Simulation summary

Within r2SCAN+rVV10, KThIr3Ge3 (space group P4/nmm) is found to have a calculated electronic band gap of 0.00 eV.

Within HSE, SrAg2O4 (space group P4_2/mmc, no. 131) is found to have a calculated electronic band gap of 2.38 eV.

Na2ZnNiO4 (space group P2/m, no. 10) was studied in HSE, where its calculated electronic band gap equals 1.10 eV.

Within HSE, Rb2CaF4 (space group I4/mmm, no. 139) is found to have a calculated electronic band gap of 8.06 eV.